DFT results

gas-phase reaction AlH2Et → AlH + C2H6 | ωB97M(2)//PBE0-D3(BJ) (remark: not checked against measurements) | reaction enthalpy at 298 K 98.8 kJ/mol
substitutional Cu on one Si site 2.5 Å below the Si-terminated (112) surface of tetragonal MoSi2 | r²SCAN+rVV10 on rescaled rev-vdW-DF2 geometries (remark: the same calculation in rev-vdW-DF2 missed its lab check on pure metals) | substitution energy (Cu taken from solid Cu, Si returned to solid Si) 1.43 eV | segregation energy (from the like site 4.4 Å deep, negative if this site is favored) -0.37 eV
amorphous SiO2 with 4.1 OH per nm², reaction [C2H3O2]* + Hf(MeCp)2Me2 → Me* + [C2H3O2]Hf(MeCp)2Me (Hf(MeCp)2Me2 = dimethylbis(methylcyclopentadienyl)hafnium) at a full inhibitor layer of acetic acid (bound by AcOH + OH* → C2H3O2* + H2O; 3.4 per nm²), 1.45 nm² cell, gas at 10 Pa | transition-state theory on ωB97M-V//r²SCAN+rVV10 (remark: not checked against measurements; one patch of a glass that a learned potential made; the separated products may be too high; the slab has a lower form; with estimated vibrations) | Arrhenius activation energy of desorption of the gaseous product (250 °C) 1.14 eV | log10 of the rate constant of desorption of the gaseous product in s⁻¹ (250 °C) 7.9
monoclinic (P21/c) ZrO2 with Ge on 12.5% of the cation sites, with the dopants filling adjacent cation planes in turn, normal to the polar phase's a axis, stress-free, Zr28Ge4O64 cell | r²SCAN+rVV10 | mean static permittivity (at fixed strain) 20.0 | lowest principal static permittivity (at fixed strain) 16.5 | middle principal static permittivity (at fixed strain) 20.7 | highest principal static permittivity (at fixed strain) 22.6